DFT results

Task: estimate the PBEsol+DMFT result for the (0001) facet of trigonal Rh2Pt intermetallic (space group No. 164) (thickness t = 6.6 Å).
Answer: calculated VBM–CBM gap 0.00 eV

Task: estimate the SevenNet-l3i5 (machine-learned potential) result for tetragonal MnFe4PtNi4 intermetallic (space group No. 99) (remark: doubtful: it relaxed to a cell whose proportions differ from the given one's by over 8%).
Answer: lowest zone-center optical phonon frequency (negative if imaginary) 65.05 cm⁻¹

Q: What does HISS give for a neutral vacant Se site (site 3 of 3) in monoclinic SnGeSSe3 (space group No. 12) (periodic cell with 24 atoms)?
A: The calculated largest spacing between adjacent energy levels near the Fermi level is 0.491 eV and the calculated ε(lowest unoccupied) − ε(highest occupied) is 0.491 eV.

Task: estimate the MS1 result for the (110) facet of cubic YScZnIn intermetallic (space group No. 216) (thickness t = 7.5 Å).
Answer: density of electronic states g(E) within roughly 0.2 eV on either side of the Fermi level 0.957 states/eV per atom